{"formula": "Cu2SnTe3", "sg": "Imm2", "case": "under 1.5 GPa", "xc": "PBEsol", "electronic density of states near the Fermi level (within about 0.2 eV) [states/eV per atom]": 0.137}
{"formula": "BaCoNiSb2", "sg": "I-4m2", "xc": "LAK", "electronic density of states near the Fermi level (within about 0.2 eV) [states/eV per atom]": 0.544, "spin polarization near EF [%]": -10.64, "maximum spin magnetic moment on a single atom [μ_B]": 1.769}
{"formula": "Ag2AuBaZn", "sg": "I4mm", "xc": "PBEsol", "electronic density of states near the Fermi level (within about 0.2 eV) [states/eV per atom]": 0.408, "shear modulus (VRH average) [GPa]": 16.90, "Hill-averaged Young's modulus [GPa]": 46.56, "single-crystal elastic constant C11 [GPa]": 83.04, "single-crystal elastic constant C12 [GPa]": 39.96, "single-crystal elastic constant C13 [GPa]": 62.15}
{"formula": "N2Y3", "sg": "R-3m", "case": "in the Sc3N2 lattice", "xc": "PBEsol", "electronic density of states near the Fermi level (within about 0.2 eV) [states/eV per atom]": 0.594}
{"formula": "PtTe", "sg": "R-3m", "case": "-1.2% strain applied along the [1-100] axis", "xc": "rev-vdW-DF2", "electronic density of states near the Fermi level (within about 0.2 eV) [states/eV per atom]": 0.514, "average vF [10⁵ m/s]": 7.210, "energy difference ΔE with respect to the unstrained lattice [meV atom⁻¹]": 0.791, "uniaxial stress (tension positive) [GPa]": -0.982}
{"formula": "ZrTaTi2Si4", "sg": "Pm", "xc": "AM05", "electronic density of states near the Fermi level (within about 0.2 eV) [states/eV per atom]": 0.449}
{"formula": "InNi", "sg": "P6/mmm", "case": "in the CuIn lattice", "xc": "PBEsol", "electronic density of states near the Fermi level (within about 0.2 eV) [states/eV per atom]": 0.550, "maximum spin magnetic moment on a single atom [μ_B]": 0.000, "Drude plasma energy ħω_p averaged over directions [eV]": 4.808, "unscreened plasma energy in the basal plane [eV]": 2.748, "ħω_p,c [eV]": 7.365, "directionally averaged resistivity–mean free path product [10⁻¹⁶ Ω m²]": 13.93}
{"formula": "CaP2Ru2", "sg": "I4/mmm", "case": "in the CaCo2P2 lattice", "xc": "r2SCAN+rVV10", "electronic density of states near the Fermi level (within about 0.2 eV) [states/eV per atom]": 0.329}